Within RPBE//rev-vdW-DF2, atomic O on O-precovered Ru(10-15) (8.9 O/nm²) (A = 1.69 nm²) (remark: the same calculation in rev-vdW-DF2 missed its lab check on clean surfaces; the layer rearranges into a lower form than its reference; the search may have missed a lower arrangement of the layer) is found to have a formation energy (reference species: H2O(g), H2(g)) of 0.83 eV.
Within r2SCAN+rVV10//rev-vdW-DF2, SiHCl3 adsorbate on Ni/Si-terminated NiSi(111) with a preadsorbed dmap density of 1.9 nm⁻² (1.54 nm² cell, dmap: 1-dimethylamino-2-propoxide) (remark: the same calculation in rev-vdW-DF2 missed its lab check on clean surfaces; the layer has a lower arrangement that the search missed; the clean surface's cell may differ in width) is found to have an E_ads − E_ads(clean surface), positive if weaker of 0.01 eV.
Within PBEsol on r2SCAN geometries, Ni-site Bi in Ni2Si (dinickel silicide) in Pnma (most stable of the symmetry-inequivalent sites, chemical-potential limits from the pure elements or the onset of spontaneous vacancies, other compounds neglected) (remark: not checked against measurements) is found to have a solution energy of Bi under Ni-rich conditions, relative to bulk Bi of 5.53 eV and a solution energy of Bi under Si-rich conditions, relative to bulk Bi of 4.59 eV.
Within LAK on r2SCAN geometries, an O atom (bonded to 3 Ga; 2.79 Å from the defect) (the lower in coupling of 2 such) at an O vacancy holding one H (charge +1; as H on metal; the missing O was bonded to 3 Ga; nearest metals Ga at 1.7 Å, Ga at 2.3 Å, Ga at 2.5 Å, Ga at 2.9 Å and Ga at 3.3 Å) in amorphous Ga-Zn mixed oxide with a molar Ga-to-Zn ratio of 5:1 (remark: such values missed their lab check; a learned potential made the glass) is found to have a C_Q(¹⁷O) of 4.98 MHz.